{"formula": "TiHfN", "sg": "P4/nmm", "xc": "hybrid DFT (HSE06)", "cell volume per atom [Å^3/atom]": 14}
{"formula": "cubic perovskite barium metasilicate", "xc": "DFT-PBEsol", "cell volume per atom [Å^3/atom]": 11}